crystal  symmetry  system  theory  lattice constant a [Å]  lattice constant c [Å]  mean distance from the doped site to its 4 nearest neighbours [Å]  change in volume per atom [%]
ordered Sn$_{0.5}$Ge$_{0.25}$Si$_{0.25}$  #115  Sb$_{Ge}$ center, 25% Sb-doped  r²SCAN  4.337  6.163  2.850  3.768